Computed values

compound; space group; case; measured; theory; result
VTa4As4P; P63/mmc; -; -; DFT (r2SCAN); volume per atom 16.9 Å^3/atom
potassium palladium oxide (KPd2O3); R-3m; -; -; hybrid DFT (HSE06); calculated direct band gap 2.10 eV
Sr-Ir-Be compound SrIr2Be2; I4/mmm; -; -; DFT (PBE); enthalpy of formation -0.41 eV per atom
cuprite (red copper oxide); -; -; density 6.04 g/cm³ (cubic), cohesive energy 3.7809 eV per atom (298 K); r2SCAN+rVV10; "D_calc 6.28 g/cc; E_coh 4.19 eV per atom"
Ti-Pt-Be compound TiPt2Be; P63/mmc; -; -; DFT (r2SCAN); bulk modulus B0 201 GPa
K2PtCl6-type rubidium hexachlorozirconate; -; -; -; DFT (r2SCAN); enthalpy of formation -2.28 eV per atom
RbSc(SO4)2; P-3c1; -; -; an optimally tuned hybrid (PBE-based, with a spin-orbit correction); calculated direct–fundamental bandgap difference (optimally tuned hybrid functional) 0.04 eV
α-sodium manganese(III) oxide; -; -; -; DFT (r2SCAN); enthalpy of formation -2.07 eV per atom
yttrium cobalt boride (Y5CoB); P4/nmm; -; -; DFT (r2SCAN); volume per atom 25.7 Å^3/atom
Pb2O3; R-3; -; -; hybrid DFT (HSE06); calculated E_gap 2.65 eV
gallium vanadium fluoride (GaVF6); R-3; -; -; r2SCAN+rVV10; "D_calc 4.22 g/cc; decomposition energy ΔEd (compound minus competing phases) 5 meV/atom; E_coh 4.78 eV per atom"
Li9Al; R-3m; -; -; DFT (PBE); magnetic moment 0.00 μB/atom
BeTm2SiO6; P21/c; -; -; DFT (PBE); enthalpy of formation -3.04 eV per atom
lithium aluminum iodide; P-42c; -; -; r2SCAN+rVV10; volume per atom 38.5 Å^3/atom
nickel technetium oxide (NiTcO3); R32; transition: Néel; -; PBE force theorem, mean field; T_N (MFA, magnetic force theorem) 844 K
sodium cobalt manganese oxide (Na2CoMnO4); P2/m; -; -; DFT (r2SCAN); "largest atom-resolved magnetic moment 2.62 Bohr magnetons; saturation magnetisation μ_0M_s 0.00 T; E(lowest non-FM order) − E(FM) -65 meV per magnetic atom"
FeBrF; Cmmm; -; -; r2SCAN+rVV10; "largest atom-resolved magnetic moment 3.46 Bohr magnetons; saturation magnetisation μ_0M_s 0.00 T; E(lowest non-FM order) − E(FM) -41 meV per magnetic atom"
rubidium strontium iridium oxide (Rb2Sr2Ir2O9); P3; -; -; DFT (r2SCAN); enthalpy of formation -1.66 eV per atom
Fe2CaPN4; I-42m; -; -; DFT (r2SCAN); enthalpy of formation -0.64 eV per atom
Zr-Re-Fe compound Zr2Re3Fe; R-3m; -; -; DFT (r2SCAN); enthalpy of formation -0.37 eV per atom
Cs2LiCrF6; Fm-3m; -; -; r2SCAN+U; D_calc 4.68 g/cc
Ag2GeTe3; Cc; -; -; r2SCAN+rVV10; "D_calc 6.09 g/cc; decomposition energy ΔEd (compound minus competing phases) 4 meV/atom; E_coh 3.04 eV per atom"
nickel manganese actinium oxide (NiMnAc2O6); R-3; transition: Curie; -; r2SCAN+U fit to orders; "θCW (fit to energies of magnetic configurations) 439 K; width of the magnon spectrum from mapping the energies of magnetic orders onto a spin model 245 meV; spin-wave stiffness constant from a fit to the energies of magnetic configurations 191 meV Å²"
barium rhodium hydride (Ba2RhH5); I4mm; -; -; DFT (r2SCAN); enthalpy of formation -0.64 eV per atom